Calculated properties

clean Si(001)-2×1 at an in-plane strain of −3.0%, reaction Pb (adatom) + Si (top layer) → Pb (top layer) + Si (adatom) (an adatom's exchange into the top layer), 2.22 nm² cell by RPBE//r2SCAN+rVV10 (remark: not checked against measurements) -> reaction energy (ΔE_rxn) 0.48 eV
InGaZnO4 in the amorphous phase, O atom (bonded to 1 In, 1 Ga and 2 Zn; to 1 In, 2 Ga and 1 Zn without the defect; 2.34 Å from the defect) at an O vacancy holding one H (charge -1; as H on metal; the missing O was bonded to 1 In, 1 Ga and 2 Zn; nearest metals Zn at 1.9 Å, Zn at 2.1 Å, In at 2.7 Å, Ga at 2.7 Å and Zn at 3.1 Å) by LAK on r2SCAN geometries (remark: such values missed their lab check; a learned potential made the glass; metals trap two of the electrons, and in HSE06 such forms are almost never as stable as charge +1) -> ¹⁷O quadrupolar coupling constant C_Q 3.22 MHz
splitting of a free NbF5(OH2) molecule into neutral NbF4(OH2) and F fragments by PBE0-D3(BJ)//ωB97X-D3(BJ) (remark: not checked against measurements) -> bond dissociation energy (BDE) at 0 K 5.24 eV
amorphous 3:2:1 indium-gallium-zinc oxide, Ga atom (bonded to 5 O; to 6 O without the defect; 2.83 Å from the defect) at interstitial H (charge -1; as H on metal; nearest metals Ga at 1.8 Å, In at 2.0 Å, Zn at 2.4 Å, In at 2.5 Å and Ga at 2.8 Å) by DFT-r2SCAN (remark: such values missed their lab check; a learned potential made the glass; usually not the lowest form at this charge; includes a lasting rearrangement of the glass) -> nuclear quadrupole coupling constant C_Q of ⁷¹Ga 17.3 MHz, asymmetry ηQ of the quadrupole coupling tensor 0.83
interfacial Ge at coincident Mo(001)/TiN(001), most stable site, one solute atom per 0.79 nm², matched at 8:9 surface cells, rotated by 45°, TiN strained by -0.7% and -0.7% by DFT-r2SCAN (remark: an idealized interface, with no sites tried inside the TiN) -> nearest Ti neighbour distance from the Ge solute 2.63 Å, nearest Mo neighbour distance from the Ge solute 2.64 Å, nearest N neighbour distance from the Ge solute 3.48 Å, QTAIM charge of the Ge solute -0.93 e, Voronoi volume of the Ge solute 15.1 Å3
Sn–O bond scission in Sn(OH)3-OSn(OH)3, a molecular model of SnO2, via acidic hydrolysis with H3O⁺ in water, no further explicit waters, etchant at 1 mol/L, hydrolysis by ωB97M-V/C-PCM//B3LYP-D4 (remark: this method missed its lab check; the change with temperature is unreliable; the metal has fewer neighbors than in many solids, so may react far more easily than its film; the metal may hold too few waters; with so few waters the separated reactants lie too high, so the etchant seems too reactive; ωB97M-V's barriers on metals are below measured ones; forms with a further bridge, which can be much lower, were left out) -> base-10 logarithm of the per-bond Eyring rate in s⁻¹ at 80 °C and an etchant concentration of 1 mol L⁻¹ 2.6, base-10 logarithm of the per-bond Eyring rate in s⁻¹ at 160 °C and an etchant concentration of 1 mol L⁻¹ 4.4
gas-phase oxidative addition RhCp + H2O → RhHCp(OH) by transition-state theory with Eckart tunneling on PBE0-D3(BJ)//ωB97X-D3(BJ) (remark: the same calculation in ωB97M-V missed its lab check on rates; needs a change of spin, so may be far slower; may be far slower at low pressure) -> log10 of the HPL rate coefficient (cm³ molecule⁻¹ s⁻¹) on the singlet PES at 100 °C -17.1, log10 of the HPL rate coefficient (cm³ molecule⁻¹ s⁻¹) on the singlet PES at 200 °C -16.3, log10 of the HPL rate coefficient (cm³ molecule⁻¹ s⁻¹) on the singlet PES at 300 °C -15.7, log10 of the HPL rate coefficient (cm³ molecule⁻¹ s⁻¹) on the singlet PES at 400 °C -15.3
reaction Ir(Me-amd)* + H* → Ir* + HMe-amd* on Ir(111), HMe-amd: N,N'-dimethylacetamidine, Me-amd: N,N'-dimethylacetamidinate by rev-vdW-DF2 (remark: the saddle is only one stage's, and another may be higher; DFT didn't follow the whole path) -> TS Ir···N distance (bond cleavage) 2.67 Å, N-H bond length in the transition state (forming bond) 1.04 Å, magnitude of the imaginary vibrational wavenumber at the saddle point, slab kept rigid 132 cm⁻¹, transition-state net Bader charge of the adsorbate 0.10 e, ZPE correction to the forward barrier 0.13 eV
wurtzite BeO alloyed with Zn at 41.7% of the cation sites, stress-free, one quasi-random Be28Zn20O48 cell, single domain by r2SCAN+rVV10 (remark: not checked against measurements) -> 33 component of the piezoelectric stress tensor e 0.86 C/m², 31 component of the piezoelectric stress tensor e -0.41 C/m², 15 component of the piezoelectric stress tensor e -0.25 C/m², e31,f piezoelectric coefficient of a substrate-clamped film -0.71 C/m²
monoclinic arsenic(III) selenide, Si dopant on a Se site (SiSe), on the 4e site with 2 As neighbours at a mean 2.43 Å by r2SCAN+rVV10 with HSE06 band edges (remark: a charge may not be stable) -> (2+/1+) charge transition level above the VBM 0.72 eV, (2+/1+) charge transition level below the CBM 1.28 eV, (1+/0) charge transition level above the VBM 0.78 eV, (1+/0) charge transition level below the CBM 1.22 eV, (0/1−) charge transition level above the VBM 1.11 eV, (0/1−) charge transition level below the CBM 0.89 eV
trimethylsiloxy-functionalized α-cristobalite SiO2(101) (2.4 OSiMe3 and 2.4 OH per nm²) with adsorbed H2O, coverage 0.61 per nm², intact by RPA@PBEsol//r2SCAN+rVV10 (remark: not checked against measurements; one of several forms of this termination) -> adsorption energy (negative if bound) -0.60 eV
single Ni adatom on a free-standing pristine 1H-WS2 monolayer by r2SCAN+rVV10 (remark: this method missed its lab check) -> maximum binding energy over all sites, relative to the free atom (positive = bound) 2.99 eV, ETS − E_free atom for penetration through the sheet 0.83 eV, formation energy at the most stable site, referenced to bulk Ni 1.85 eV, energy at the through-sheet saddle point with respect to bulk nickel 5.68 eV
Si-Si bond cleavage in Si(SiH3)F2-SiH3 (a cluster model of silicon) by HCl in aqueous solution, 3 further explicit waters, etchant at 1 mol/L, its parts already together, associative path by ωB97M-V/C-PCM//B3LYP-D4 (remark: this method missed its lab check) -> largest free energy barrier at 25 °C measured from the reactants or any preceding minimum 123.6 kJ mol⁻¹, log10 of the reaction rate per bond in 1/s from the Eyring equation at 25 °C with the preassociated etchant complex at 1 M -8.9
second transition state in the aqueous cleavage of the Si-Si bond of Si(OH)3-SiH2BH3⁻ (a cluster model of boron-doped silicon) by F⁻, 3 further explicit waters, etchant at 1 mol/L, associative path; at this point: Si-Si breaks and H transfer by ωB97M-V/SMD//B3LYP-D4 (remark: continuum solvation is poor at so high a charge) -> WBI of the Si–Si bond to the leaving group 0.20, partial charge on the central Si from IAO population analysis 1.90 e, IAO partial charge of the leaving silicon atom -0.28 e
gaseous RuCl2(CO)3, 10 Pa in 100 Pa of N2 by unimolecular rate theory on r2SCAN-D4//PBE0-D3(BJ) (remark: the same calculation in ωB97M-V missed its lab check on main-group rates; faster routes may be missing) -> lg(k_upper / s⁻¹) at 100 °C, one-step unimolecular decomposition, sum over channels 6.7, lg(k_upper / s⁻¹) at 200 °C, one-step unimolecular decomposition, sum over channels 6.8, lg(k_upper / s⁻¹) at 300 °C, one-step unimolecular decomposition, sum over channels 6.8, lg(k_upper / s⁻¹) at 400 °C, one-step unimolecular decomposition, sum over channels 6.2
Cu grain boundary diffusion along the Σ9 (221)[1-10] symmetric tilt boundary in fcc Au by RPBE (remark: the same calculation in r2SCAN missed its lab check) -> Em of the substitutional Cu–Au vacancy pair along [1-10] 0.42 eV, Em of the substitutional Cu–Au vacancy pair along [11-4] 0.60 eV, Em of the Cu interstitial/interstitialcy along [1-10] 0.41 eV
IrAl [Pm-3m, cubic], freestanding 0.21-nm-thick (110)-oriented thin film, 1 atomic layer, 300 K, current along [1-10] by RPBE on rescaled r2SCAN geometries (remark: not checked against measurements) -> conductance per unit width in the ballistic limit 3.84 G₀/nm, area-normalized ballistic conductance 1.39 ×10¹⁵ S/m², ballistic G/A as a fraction of the bulk value 4.32, conductivity relative to bulk at the same constant relaxation time 5.18, majority-spin fraction of the ballistic conductance 46 %
amorphous 3:1:1 indium-gallium-zinc oxide, O atom (bonded to 4 In at 2.13 to 2.19 Å), defect-free, quenched sample 1 by LAK on r2SCAN geometries (remark: such values missed their lab check; a learned potential made the glass) -> ¹⁷O quadrupolar coupling constant C_Q 2.27 MHz
reaction Al(CH3CH(CH2)CH3)(Cp)* → Al(CH3CH(CH2)CH3)* + (Cp)* on Al-terminated θ-CuAl2(001) by RPBE//rev-vdW-DF2 (remark: this method puts whole depositions too far uphill; a bond is so stretched that an adsorbate may be little more than its pieces) -> ΔE of reaction with adsorbates at infinite separation -0.38 eV
isolated neutral Y–Pt atom pair, lowest electronic state found, spin-unrestricted by scalar-relativistic PBE0 (remark: unlike r2SCAN's) -> 2M_S at R = 0.8 Å 1
bare Ru(0001), surface Ru atom (bonded to 9 Ru, and to N of the adsorbate; 0.1 Å above the adsorbate-free surface's top heavy atom) beside intact adsorbed SiMe3(NEt2), coverage 0.99 per nm² by r2SCAN ΔSCF on r2SCAN+rVV10 geometries (remark: its lab check passed, but had no case like this) -> Ru 3d5/2 core-electron binding energy (CEBE) from EF on a scale anchored to one measured line 279.71 eV, ΔEB(Ru 3d5/2) relative to the substrate line -0.29 eV, initial-state Ru 3d5/2 chemical shift referenced to the substrate signal -0.23 eV, final-state relaxation term in BE(Ru 3d5/2) − BE(substrate Ru 3d5/2) -0.06 eV
Si (elemental silicon), O-Au pair (O(i)–Au(Si)), charge +1, Cs symmetry, local vibrational mode: the highest of 2, an asymmetric Si-O-Si stretch by DFT-r2SCAN -> mode kinetic energy fraction on the defect O 0.80, kinetic energy fraction of the mode localized on a Si neighbor at 1.62 Å from the defect O 0.11, kinetic energy fraction of the mode localized on a Si neighbor at 1.64 Å from the defect O 0.09, tilt of the defect O atom's oscillation direction away from ⟨111⟩ 3 °
clean Cu(111) surface, hexanethiol adsorbed, 0.88 nm² cell by transition-state theory on rev-vdW-DF2//r2SCAN+rVV10 (remark: this method missed its lab check on desorption; crowded by its periodic images) -> Arrhenius activation energy of molecular desorption at 250 °C 1.03 eV, lg(k_des/s⁻¹), molecular desorption, T = 150 °C 5.8, lg(k_des/s⁻¹), molecular desorption, T = 250 °C 8.2, lg(k_des/s⁻¹), molecular desorption, T = 350 °C 9.8, lg(k_des/s⁻¹), molecular desorption, T = 450 °C 10.9
the reaction Ru(C6H6)(chd)(g) + AlCl3(g) + 1/2 H2(g) → RuAl(s) + 2 C6H6(g) + 3 HCl(g), chd: 1,3-cyclohexadiene by ωB97M(2) with measured sublimation enthalpies and rev-vdW-DF2's formation energy of the solid (remark: the same calculation in ωB97M-V missed its lab check) -> ΔH_rxn(298 K) 1.39 eV
the aqueous cleavage of the Ge-Si bond of Ge(OSiH3)3-SiH3 (a cluster model of SiGe under its native oxide) by HF, 3 further explicit waters, etchant at 1 mol/L, an alternative to the lowest path found, associative path by PBE0-D3(BJ)/SMD//B3LYP-D4 (remark: this method missed its lab check; ωB97M-V's barriers for Ge and SiGe are far above those from measured etch rates) -> largest free energy barrier at 25 °C measured from the reactants or any preceding minimum 195.7 kJ mol⁻¹
reaction SiH3Cl* → SiH3* + Cl* on Si-terminated NiSi2(111) precovered with 3.3 (EtCp) per nm², 1.54 nm² cell by optB88-vdW//rev-vdW-DF2 (remark: not checked against measurements; the layer rearranges into a lower form than its reference; the layer has a lower arrangement that the search missed; the search may have missed a lower arrangement of the layer) -> ΔE of reaction with adsorbates at infinite separation -0.03 eV
one Ca atom on free-standing monolayer h-BN with a 21.8° tilt boundary of pentagons and heptagons, with B-B bonds, at the transition state for passing through by r2SCAN+rVV10 -> ΔE_def(sheet) 8.97 eV
*CH2OH → *HCHO + *H on the Al/Ni-terminated NiAl(110) facet by RPBE//rev-vdW-DF2 -> activation barrier relative to the adsorbed reactant 0.61 eV
antiparallel bilayer of MoSe2 with its upper layer shifted 5/12 of the cell's long diagonal from AbA AcA stacking, sites lettered from the bottom, anions in capitals, AbA BaB is at 1/3 by r2SCAN+rVV10 (remark: not checked against measurements) -> energy measured from that of the AbA BaB registry 10.45 meV per unit cell, distance from the top atomic plane of the lower layer to the bottom atomic plane of the upper layer 3.317 Å
amorphous In-Ga-O with In:Ga = 1:1, Ga atom (bonded to 4 O; 3.94 Å from the defect) at an O vacancy holding one H (charge -1; as H on metal; the missing O was bonded to 1 In and 2 Ga; nearest metals Ga at 1.9 Å, Ga at 2.1 Å, In at 2.2 Å, In at 3.5 Å and Ga at 3.7 Å) by DFT-r2SCAN (remark: such values missed their lab check; a learned potential made the glass; metals trap two of the electrons, and in HSE06 such forms are almost never as stable as charge +1) -> nuclear quadrupole coupling constant C_Q of ⁷¹Ga 8.9 MHz, asymmetry ηQ of the quadrupole coupling tensor 0.53
OsAl [Pm-3m, cubic], interstitial Cl (Cl(i)) by RPBE (remark: not checked against measurements; may not be converged with the cell's size) -> E_f − E_f,min for Cl sites, Os-rich limit bounded by zero native defect formation energy 2.25 eV, E_f − E_f,min for Cl sites, Al-rich limit bounded by zero native defect formation energy 3.23 eV, ΔEf relative to the most stable Cl site (midpoint chemical potentials) 2.74 eV
*Al(N(CH3)2)3 + *CoCl2 → *Al(N(CH3)2)3Cl + *CoCl step over the Al–Co-terminated CoAl (110) facet by rev-vdW-DF2 (remark: this method missed its lab check; the barrier may be far too high, as the path may not begin at the reactant's lowest pose) -> E_act vs. separately adsorbed reactants 1.33 eV